ThBeGe (#194) by PBEsol → line resistivity at 8 nm linewidth and 300 K (square cross-section, spin-orbit effects included) 44.0 uOhm cm
PtIn2 (#225) by PBEsol → line resistivity at 8 nm linewidth and 300 K (square cross-section, spin-orbit effects included) 17.6 uOhm cm
NaHgBi (#216) by PBEsol → line resistivity at 8 nm linewidth and 300 K (square cross-section, spin-orbit effects included) 105.0 uOhm cm
BaPt (P63/mmc) by PBEsol → line resistivity at 8 nm linewidth and 300 K (square cross-section, spin-orbit effects included) 94.8 uOhm cm